Simulation summary

crystal, case, theory, mean coordination bond length ⟨Cu–O(carboxyl)⟩ [Å], Cu–N(ligand amine) distance (mean) [Å], ⟨r(Cu–OH2)⟩ [Å], number of hydrogen bonds donated to outer-sphere water molecules, nHB accepted from outer-shell waters
[Cu(C6H6NO6)(H2O)2]⁻(aq), "octahedral, doublet, ligand bound by 1 amine N and 3 carboxyl O; ligand, in any protonation state: nitrilotriacetate", B3LYP-D4/C-PCM with 12 explicit outer waters, 2.163, 2.050, 2.204, 4, 9